tetragonal TaTiN2 (space group I4_1/amd), beryllium diffusion via vacancies, ordered alloy, substitutional on the N site, paired with a N vacancy by PBEsol on r2SCAN geometries (remark: the same calculation in r2SCAN missed its lab check) => activation energy of diffusion at a fixed vacancy concentration 1.88 eV
hexagonal WC (space group P-6m2), cadmium diffusion via vacancies, on the W sublattice, in a pair with one W vacancy by RPBE on r2SCAN geometries (remark: the same calculation in r2SCAN missed its lab check) => activation energy of diffusion at a fixed vacancy concentration 3.18 eV